First-principles data

HSE06 + Boltzmann transport with a constant mean free path gives beta-Mn-type Mo$_{3}$Al$_{2}$C (r2SCAN-optimized geometry) (remark: not checked against measurements) a transverse Lorentz-force magnetoresistance Δρ/ρ (mean over three axes, B × MFP = 100 T nm) of 3.8 %, a transverse Lorentz-force magnetoresistance Δρ/ρ (mean over three axes, B × MFP = 1000 T nm) of 89 %, a three-axis-averaged longitudinal orbital magnetoresistance at Bλ = 100 T·nm of 2.1 % and a three-axis-averaged longitudinal orbital magnetoresistance at Bλ = 1000 T·nm of 30 %.
HSE06 + Boltzmann transport with a constant mean free path gives RhSi [P2$_{1}$/c] (r2SCAN-optimized geometry with lattice parameters a < b < c) (remark: not checked against measurements; its Fermi surface is small, so slight doping could change this greatly) a transverse Lorentz-force magnetoresistance Δρ/ρ (mean over three axes, B × MFP = 100 T nm) of 1.4 %, a transverse Lorentz-force magnetoresistance Δρ/ρ (mean over three axes, B × MFP = 1000 T nm) of 100 %, a three-axis-averaged longitudinal orbital magnetoresistance at Bλ = 100 T·nm of 0.070 % and a three-axis-averaged longitudinal orbital magnetoresistance at Bλ = 1000 T·nm of 1.4 %.
PBEsol + Boltzmann transport with a constant mean free path predicts that Ca$_{5}$Pt$_{2}$ [C2/c] (r2SCAN-relaxed structure, b < c < a) (remark: not checked against measurements) has a transverse Lorentz-force magnetoresistance Δρ/ρ (mean over three axes, B × MFP = 100 T nm) of 3.5 %, a transverse Lorentz-force magnetoresistance Δρ/ρ (mean over three axes, B × MFP = 1000 T nm) of 79 %, a three-axis-averaged longitudinal orbital magnetoresistance at Bλ = 100 T·nm of 2.0 % and a three-axis-averaged longitudinal orbital magnetoresistance at Bλ = 1000 T·nm of 43 %.
r2SCAN + SOC + Boltzmann transport with a constant mean free path predicts that delta-Ni$_{5}$Ga$_{3}$ (DFT-r2SCAN optimised structure, c$_{0}$ < a$_{0}$ < b$_{0}$) (remark: not checked against measurements) has a transverse Lorentz-force magnetoresistance Δρ/ρ (mean over three axes, B × MFP = 100 T nm) of 1.2 %, a transverse Lorentz-force magnetoresistance Δρ/ρ (mean over three axes, B × MFP = 1000 T nm) of 29 %, a three-axis-averaged longitudinal orbital magnetoresistance at Bλ = 100 T·nm of 0.46 % and a three-axis-averaged longitudinal orbital magnetoresistance at Bλ = 1000 T·nm of 12 %.
r2SCAN + SOC + Boltzmann transport with a constant mean free path predicts that ZrPtGa [P$\bar{6}$2m] (r2SCAN-optimized geometry) (remark: not checked against measurements) has a transverse Lorentz-force magnetoresistance Δρ/ρ (mean over three axes, B × MFP = 100 T nm) of 0.75 %, a transverse Lorentz-force magnetoresistance Δρ/ρ (mean over three axes, B × MFP = 1000 T nm) of 46 %, a three-axis-averaged longitudinal orbital magnetoresistance at Bλ = 100 T·nm of 0.48 % and a three-axis-averaged longitudinal orbital magnetoresistance at Bλ = 1000 T·nm of 25 %.
r2SCAN + SOC + Boltzmann transport with a constant mean free path gives LaCoGe$_{3}$ [I4mm] (r2SCAN-optimized geometry) (remark: not checked against measurements) a transverse Lorentz-force magnetoresistance Δρ/ρ (mean over three axes, B × MFP = 100 T nm) of 0.78 %, a transverse Lorentz-force magnetoresistance Δρ/ρ (mean over three axes, B × MFP = 1000 T nm) of 30 %, a three-axis-averaged longitudinal orbital magnetoresistance at Bλ = 100 T·nm of 0.31 % and a three-axis-averaged longitudinal orbital magnetoresistance at Bλ = 1000 T·nm of 9.9 %.
r2SCAN + Boltzmann transport with a constant mean free path gives Ba$_{5}$Ga$_{5}$Pb [P$\bar{6}$m2] (r2SCAN-optimized geometry) (remark: not checked against measurements) a transverse Lorentz-force magnetoresistance Δρ/ρ (mean over three axes, B × MFP = 100 T nm) of 1.5 %, a transverse Lorentz-force magnetoresistance Δρ/ρ (mean over three axes, B × MFP = 1000 T nm) of 43 %, a three-axis-averaged longitudinal orbital magnetoresistance at Bλ = 100 T·nm of 0.57 % and a three-axis-averaged longitudinal orbital magnetoresistance at Bλ = 1000 T·nm of 10 %.
r2SCAN + Boltzmann transport with a constant mean free path gives HfSb [Cmcm] (r2SCAN structure, axes a < b < c) (remark: not checked against measurements) a transverse Lorentz-force magnetoresistance Δρ/ρ (mean over three axes, B × MFP = 100 T nm) of 1.2 %, a transverse Lorentz-force magnetoresistance Δρ/ρ (mean over three axes, B × MFP = 1000 T nm) of 35 %, a three-axis-averaged longitudinal orbital magnetoresistance at Bλ = 100 T·nm of 0.35 % and a three-axis-averaged longitudinal orbital magnetoresistance at Bλ = 1000 T·nm of 8.5 %.